Crystal; System; Theory; Remark; EB(Ge 3d5/2) (adsorbate-free surface E_vac = 0, calibrated to one experimental line) [eV]; Binding energy offset of the germanium 3d5/2 photoemission peak from the substrate's own peak [eV]
bare Ge(100), with buckled dimers (p(2×2)); "surface Ge atom (bonded to 3 Ge, and to C of the adsorbate; 0.4 Å below the adsorbate-free surface's top heavy atom; one of 2 alike) beside intact adsorbed benzene, coverage 0.78 per nm²"; HSE06 ΔSCF on r²SCAN+rVV10 geometries; a 3p hole stands in for the 3d one; 33.73; -0.09